crystal  case  method  remark  result
Si(100)-(2×1), with one F on each dimer atom  etch step (*Ge)(*Si)(*SiF)SiF + F(g) → (*Si)(*SiF)SiF2 + *Ge• (F• breaking the Si-Ge back bond, from the Si side; Ge in place of one of the site's Si neighbours), 1.18 nm² cell  HSE06-D3(BJ)//r²SCAN+rVV10 with a CCSD(T) cluster correction  not checked against measurements; its electronic state is in doubt  ΔE$_{rxn}$ (separated reactants → product) -3.64 eV
H-covered InN(0001)  reaction NH2(g) + H* → NH3(g) (abstraction by a radical) at a surface In atom, H on three top atoms in four, 1.30 nm² cell  HSE06-D3(BJ)//r²SCAN+rVV10  not checked against measurements; its electronic state is in doubt  reaction energy from separated reactants to separated products -2.34 eV; reaction energy ΔE, separated reactants → adsorbed products (before desorption) -3.86 eV; ΔE$_{des}$ of the gaseous product 1.52 eV